ordered AlAs0.75P0.25 in P-43m by PBE0 -> calculated band gap 2.68 eV